crystal & case & functional & remark & log10 of the rate constant (s⁻¹) from the adsorbed state at 25 °C & log10 of the rate constant (s⁻¹) from the adsorbed state at 250 °C & log10 of the rate constant (s⁻¹) from the adsorbed state at 600 °C \\
\hline
hydroxylated α-cristobalite SiO2(101) with 4.9 single silanols per nm² & etch step (*NH)(*O)2SiF + HF(g) + NH3(g) → (*O)2SiF2···*NH2 + NH3(g) (HF adding across the Si-N back bond, with NH3 as the proton's relay; NH in place of one of the site's O neighbours), 1.63 nm² surface cell & transition-state theory on ωB97M-V//r²SCAN+rVV10 with a CCSD(T) cluster correction & r2SCAN+rVV10 missed its lab check on barriers; a higher saddle may lie on the way; the products lie above the transition state; the saddle covers only a later part of the step & 3.8 & 7.6 & 9.6 \\